{"formula": "F on O's site in amorphous InGaZnO4 of low density (5.53 g/cm³)", "case": "at an O site originally bonded to Ga at 1.86 Å, Zn at 1.96 Å, In at 2.11 Å", "xc": "DFT-HSE06", "remark": "a learned potential made the glass; not checked against measurements; one site in one model", "energy of reaction of ½F₂ with the oxygen vacancy of charge 0 to give a filled site of charge +1 (Fermi level at the bottom of the conduction band, negative if energetically favourable) [eV]": -4.45, "energy of reaction of ½F₂ with the oxygen vacancy of charge +2 to give a filled site of charge +1 (Fermi level at the bottom of the conduction band, negative if energetically favourable) [eV]": -4.60}
{"formula": "O-site F dopant in amorphous InGaZnO (In/Ga/Zn = 5/1/3)", "case": "at an O site originally bonded to Zn at 2.10 Å, In at 2.10 Å, In at 2.12 Å, In at 2.33 Å", "xc": "DFT-r2SCAN", "remark": "a learned potential made the glass; not checked against measurements; one site in one model", "energy of reaction of ½F₂ with the oxygen vacancy of charge 0 to give a filled site of charge +1 (Fermi level at the bottom of the conduction band, negative if energetically favourable) [eV]": -4.83, "energy of reaction of ½F₂ with the oxygen vacancy of charge +2 to give a filled site of charge +1 (Fermi level at the bottom of the conduction band, negative if energetically favourable) [eV]": -3.82}
{"formula": "N on O's site in amorphous In-Zn oxide (In:Zn = 1:1)", "case": "at an O site originally bonded to Zn at 1.87 Å, Zn at 1.95 Å, In at 2.03 Å", "xc": "DFT-HSE06", "remark": "a learned potential made the glass; not checked against measurements, and a related check on crystals missed; one site in one model", "energy of reaction of ½N₂ with the oxygen vacancy of charge 0 to give a filled site of charge -1 (Fermi level at the bottom of the conduction band, negative if energetically favourable) [eV]": 1.62, "energy of reaction of ½N₂ with the oxygen vacancy of charge +2 to give a filled site of charge -1 (Fermi level at the bottom of the conduction band, negative if energetically favourable) [eV]": 1.44}
{"formula": "substitutional Cl on the O site in amorphous Ga-Zn-O (Ga:Zn = 1:5)", "case": "at an O site originally bonded to Ga at 1.82 Å, Ga at 1.84 Å, Zn at 1.98 Å", "xc": "HISS", "remark": "a learned potential made the glass; not checked against measurements; one site in one model", "energy of reaction of ½Cl₂ with the oxygen vacancy of charge 0 to give a filled site of charge +1 (Fermi level at the bottom of the conduction band, negative if energetically favourable) [eV]": -1.51, "energy of reaction of ½Cl₂ with the oxygen vacancy of charge +2 to give a filled site of charge +1 (Fermi level at the bottom of the conduction band, negative if energetically favourable) [eV]": -2.32}
{"formula": "Cl on O's site in amorphous In-Ga-Zn oxide (In:Ga:Zn = 1:3:2)", "case": "at an O site originally bonded to Ga at 1.79 Å, Zn at 1.94 Å, Zn at 2.10 Å, In at 2.41 Å", "xc": "DD-PBE0", "remark": "a learned potential made the glass; not checked against measurements; one site in one model", "energy of reaction of ½Cl₂ with the oxygen vacancy of charge 0 to give a filled site of charge +1 (Fermi level at the bottom of the conduction band, negative if energetically favourable) [eV]": 0.07, "energy of reaction of ½Cl₂ with the oxygen vacancy of charge +2 to give a filled site of charge +1 (Fermi level at the bottom of the conduction band, negative if energetically favourable) [eV]": -2.51}
{"formula": "O-site F dopant in amorphous InGaZnO (In/Ga/Zn = 1/1/4)", "case": "at an O site originally bonded to Zn at 1.99 Å, Zn at 2.03 Å, Zn at 2.04 Å, Zn at 2.09 Å", "xc": "DFT-HSE06", "remark": "a learned potential made the glass; not checked against measurements; one site in one model", "energy of reaction of ½F₂ with the oxygen vacancy of charge 0 to give a filled site of charge +1 (Fermi level at the bottom of the conduction band, negative if energetically favourable) [eV]": -4.69, "energy of reaction of ½F₂ with the oxygen vacancy of charge +2 to give a filled site of charge +1 (Fermi level at the bottom of the conduction band, negative if energetically favourable) [eV]": -4.96}
{"formula": "substitutional Cl on the O site in amorphous In-Ga-O (In:Ga = 1:2)", "case": "at an O site originally bonded to Ga at 1.79 Å, Ga at 1.83 Å", "xc": "DD-PBE0", "remark": "a learned potential made the glass; not checked against measurements; one site in one model", "energy of reaction of ½Cl₂ with the oxygen vacancy of charge 0 to give a filled site of charge +1 (Fermi level at the bottom of the conduction band, negative if energetically favourable) [eV]": 0.23, "energy of reaction of ½Cl₂ with the oxygen vacancy of charge +2 to give a filled site of charge +1 (Fermi level at the bottom of the conduction band, negative if energetically favourable) [eV]": -3.10}
{"formula": "Cl on O's site in amorphous In-Ga-Zn oxide (In:Ga:Zn = 5:1:6)", "case": "at an O site originally bonded to Ga at 1.82 Å, In at 2.13 Å, In at 2.19 Å", "xc": "HISS", "remark": "a learned potential made the glass; not checked against measurements; one site in one model", "energy of reaction of ½Cl₂ with the oxygen vacancy of charge 0 to give a filled site of charge +1 (Fermi level at the bottom of the conduction band, negative if energetically favourable) [eV]": -2.31, "energy of reaction of ½Cl₂ with the oxygen vacancy of charge +2 to give a filled site of charge +1 (Fermi level at the bottom of the conduction band, negative if energetically favourable) [eV]": -1.78}